Calculated properties

At the HSE06 level, the (100) surface of Ag7Cu (Cmmm) (15.5 Å film) shows a calculated Eg of 0.00 eV. According to PBEsol, a thin (100)-oriented layer of MgAg₂Cu (about 10 Å thick ({110} on the underlying tetragonal axes), with Cd for the outermost Ag) has a calculated Eg of 0.00 eV. According to HSEsol, the (001) surface of cotunnite-type MnF2 (Pnma) (10.3 Å film) (remark: not the ground state; doubtful: the cells may differ in a second way, such as a distortion that only some of them made, so their differences needn't come from the stated change) has a calculated Eg of 4.18 eV. Measurements on bulk MnF2 (rutile, P42/mnm) find a band gap of 9.0 eV. At the N12 level, TaCrAlC (#187) shows a calculated Eg of 0.00 eV. According to SOGGA, InSnI₃ (#12) has a calculated Eg of 1.47 eV. According to PBEsol, Sc6BiSb2Se3 (C2/m) has a calculated Eg of 0.00 eV. According to PBEsol, a (101)-oriented Ti₄FeRh surface (#123) (8.6 Å film) has a calculated Eg of 0.00 eV. According to vdW-DF3-opt1, HfTa₂Ge₂ (#127) has a calculated Eg of 0.00 eV. At the HSE06 level, a (110)-oriented RhZnSb surface (#216) (17.1 Å film) shows a calculated Eg of 0.00 eV. At the r2SCAN level, a (100)-oriented SrNi₂Ga₂ surface (#139) (12.4 Å film) shows a calculated Eg of 0.00 eV. At the HSE06 level, Au6InSb (Pmm2) shows a calculated Eg of 0.00 eV. At the HSEsol level, a (100)-oriented MgHg₂Te₃ surface (#44) (9.2 Å film) shows a calculated Eg of 1.78 eV. According to HSEsol, a (110)-oriented ReGaSi surface (#129) (11.2 Å film) has a calculated Eg of 0.00 eV. At the HSE06 level, Sc₂Ti₂Ge₂N (#139) shows a calculated Eg of 0.00 eV. According to HSE12, BaAg₂ (#191) has a calculated Eg of 0.00 eV. According to PBEsol+DMFT, PtCo₃Rh₂Al₆ (#38) has a calculated Eg of 0.00 eV.